Simulation summary

formula, space group, case, method, result
CaCu5-type YFe5, -, (10-10) face, r2SCAN meta-GGA, oxygen adsorption energy calculated with the r²SCAN functional -2.759 eV
AgGe2Te3, Immm, -, r2SCAN+rVV10, modulus of rigidity (G) 27 GPa; modulus of elasticity 71 GPa
Cu20TaO12(AsO4)7, #1, -, r2SCAN+U, net magnetization 0.0 Bohr magnetons per atom
L12 ScIn3, -, (111) face, r2SCAN meta-GGA, r2SCAN molecular adsorption energy of NH3 -0.94 eV
PrCuGe, P-6m2, -, r2SCAN meta-GGA, average volume per atom 21 Å³ per atom
Li2CaSiSe4, #121, -, r2SCAN+rVV10, net magnetization 0.0 Bohr magnetons per atom
Sr24MnHf3O32, Pm-3m, -, "a learned potential, harmonic, on a structure that the potential relaxed and DFT didn't", "lowest zone-center optical phonon frequency (MLIP, imaginary shown as negative) 76 cm^-1; highest zone-centre mode wavenumber from an ML force field neglecting LO/TO splitting 588 cm^-1; phonon ω_min over cell-doubling q (ML potential, < 0 if imaginary) 50 cm^-1; wavenumber of the largest imaginary mode from a machine-learned force field (written as negative, 0 if absent) 0 cm^-1; upper limit of the phonon spectrum predicted by an ML potential 588 cm^-1; MLIP-predicted mean phonon wavenumber 265 cm^-1"
Y4Cu4W7O28(SO4), #1, -, HSE06 hybrid DFT, calculated band gap including spin-orbit coupling 2.69 eV; crystallographic density Dx 6.79 g/cc; formation energy with respect to competing phases 81 meV per atom